First-principles data

formula	case	method	remark	²H QCC (C_Q) [MHz]	asymmetry η_Q of the quadrupole coupling tensor
amorphous InGaZnO4 (cooled at 270 K/ps)	H atom (of a hydroxyl; nearest O at 0.972 and 2.50 Å; its O has In at 2.15 Å (which has 5 O), In at 2.19 Å (6 O)) at interstitial H (charge +1; as a hydroxyl; nearest metals Zn at 2.6 Å, In at 2.6 Å, In at 2.7 Å, Ga at 3.4 Å and Ga at 3.4 Å)	HSE06 on r2SCAN geometries	such values missed their lab check, which had only other elements; a learned potential made the glass	0.286	0.02